First-principles data

BeScSi(10-13) surface [P6_3/mmc] / r2SCAN / work function Φ 3.9 eV